When a vanadium substitutional on tungsten in ordered W<sub>0.5</sub>Mo<sub>0.5</sub>Se<sub>2</sub> [P-6m2] (1 in every 4 substituted) is calculated with vdW-DF-cx (remark: doubtful: the moment doesn't fit the electron count, so bands are partly filled on this k-mesh), the net spin moment of the cell is 0.623 μB and the largest spin moment on one atom is 0.319 μB.
When a neutral zirconium-site vacancy in ZrGeSi<sub>4</sub>N<sub>8</sub> [C2/m] (56-atom host supercell) is calculated with PW91 (remark: doubtful: the moment doesn't fit the electron count, so bands are partly filled on this k-mesh), the net spin moment of the cell is 3.6 μB and the largest spin moment on one atom is 0.497 μB.
When an antimony substitutional on cadmium in CdS [P-3m1] (1 in every 18 substituted) is calculated with DFT-r2SCAN (remark: doubtful), the net spin moment of the cell is 0.249 μB and the largest spin moment on one atom is 0.052 μB.
We ran DFT-PBEsol on P substituting for O (site 1 of 2) in NaO [P31m] (1 in 18) and found that its net spin moment of the cell is 1 μB and its largest spin moment on one atom is 0.156 μB.
We ran r²SCAN+D3(BJ)-ATM on a neutral molybdenum-site vacancy in ordered W<sub>0.75</sub>Mo<sub>0.25</sub>S<sub>1.75</sub>Se<sub>0.25</sub> [P3m1] (48-atom host supercell) (remark: doubtful: the moment doesn't fit the electron count, so bands are partly filled on this k-mesh) and found that its net spin moment of the cell is 2.861 μB and its largest spin moment on one atom is 0.233 μB.
When Bi substituting for Sb in CaMn2Sb2 [P-3m1] (1 in 12) is calculated with DFT-PBE, the net spin moment of the cell is 0.056 μB and the largest spin moment on one atom is 3.876 μB.
We ran DFT (LDA) on a neutral Li vacancy in alpha-LiGaO2 [R-3m] (28-atom cell) and found that its net spin moment of the cell is 0.999 μB and its largest spin moment on one atom is 0.095 μB.
When a neutral tin-site vacancy (next to 4 Ge) in Sn<sub>2</sub>Ge<sub>7</sub>Si<sub>3</sub> [P3m1] (36-atom host supercell) is calculated with DFT-PBE (remark: doubtful: the moment doesn't fit the electron count, so bands are partly filled on this k-mesh), the net spin moment of the cell is 0.656 μB and the largest spin moment on one atom is 0.092 μB.
When Sb substituting for Si (site 3 of 4) in GeSi2N4 [Pm] (12.5% Sb) is calculated with PW91 (remark: doubtful), the net spin moment of the cell is 0.495 μB and the largest spin moment on one atom is 0.104 μB.
We ran optB86b-vdW on a palladium substitutional on cobalt in VCoSi [F-43m] (dopant: Pd, 12.5%) (remark: doubtful) and found that its net spin moment of the cell is 0.177 μB and its largest spin moment on one atom is 0.026 μB.
When an antimony substitutional on sulfur in ordered CdS<sub>0.5</sub>Te<sub>0.5</sub> [P3m1] (with 16.7% antimony and +3% equibiaxial strain parallel to (0001) in the ordered crystal's frame) is calculated with vdW-DF-C09 (remark: doubtful: the moment doesn't fit the electron count, so bands are partly filled on this k-mesh), the net spin moment of the cell is 0.543 μB and the largest spin moment on one atom is 0.217 μB.
We ran DFT-PBE on a neutral indium-site vacancy in ScIn<sub>2</sub>Al<sub>3</sub>N<sub>6</sub> [P31m] (36-atom host supercell) and found that its net spin moment of the cell is 3 μB and its largest spin moment on one atom is 0.500 μB.
When a beryllium substitutional on boron in zinc blende BP [F-43m] (1 in every 27 substituted) is calculated with DFT-HSE06 (remark: doubtful), the net spin moment of the cell is 0.250 μB and the largest spin moment on one atom is 0.014 μB.
When a neutral silicon-site vacancy in SiO<sub>2</sub> [Fddd] (36-atom host supercell) is calculated with DFT-PBEsol, the net spin moment of the cell is 4 μB.
We ran DFT-r2SCAN on a silver substitutional on magnesium in MgGeO<sub>3</sub> ilmenite (1 in every 8 substituted) and found that its net spin moment of the cell is 1 μB and its largest spin moment on one atom is 0.438 μB.
When a titanium substitutional on gallium in InGaS<sub>3</sub> [Cm] (dopant: Ti, 25%) is calculated with revPBE, the net spin moment of the cell is 1 μB and the largest spin moment on one atom is 0.828 μB.
When an antimony substitutional on tellurium (site 2 of 3) in Cd<sub>5</sub>HgS<sub>3</sub>Te<sub>3</sub> [P3m1] (1 in every 9 substituted) is calculated with DFT-r2SCAN (remark: doubtful: the moment doesn't fit the electron count, so bands are partly filled on this k-mesh), the net spin moment of the cell is 0.556 μB and the largest spin moment on one atom is 0.116 μB.
We ran DFT (LDA) on a neutral molybdenum-site vacancy (next to 3 Se and 3 Te) in ordered MoSe<sub>1.5</sub>Te<sub>0.5</sub> [P3m1] (24-atom host supercell) and found that its net spin moment of the cell is 0.001 μB and its largest spin moment on one atom is 0.000 μB.
We ran DFT-PBE on a neutral tungsten-site vacancy in a sheet of WSeTe (36-atom host supercell) (remark: doubtful: the moment doesn't fit the electron count, so bands are partly filled on this k-mesh) and found that its net spin moment of the cell is 2.454 μB and its largest spin moment on one atom is 0.161 μB.
We ran DFT-HSE06 on a nitrogen substitutional on carbon in beta-SiC (1 in every 27 substituted) (remark: doubtful) and found that its net spin moment of the cell is 0.000 μB and its largest spin moment on one atom is 0.000 μB.
We ran DFT-r2SCAN on F substituting for O (site 1 of 2) in NaLiNb2O6 [R3] (1 in 24) and found that its net spin moment of the cell is 1 μB and its largest spin moment on one atom is 0.172 μB.
We ran DFT-PBEsol on an iron substitutional on gallium (site 1 of 3) in Ga<sub>5</sub>AlN<sub>6</sub> [R3] (dopant: Fe, 10%) and found that its net spin moment of the cell is 5 μB and its largest spin moment on one atom is 3.429 μB.
We ran DFT-PBEsol on a neutral native platinum interstitial in Cs<sub>2</sub>PtI<sub>6</sub> [Fm-3m] (36-atom host supercell) (remark: doubtful) and found that its net spin moment of the cell is 0.246 μB and its largest spin moment on one atom is 0.032 μB.
We ran DFT-PBEsol on a tungsten substitutional on tantalum (site 2 of 2) in ScAlTa<sub>2</sub>O<sub>8</sub> [Imm2] (1 in every 6 substituted) and found that its net spin moment of the cell is 1 μB and its largest spin moment on one atom is 0.673 μB.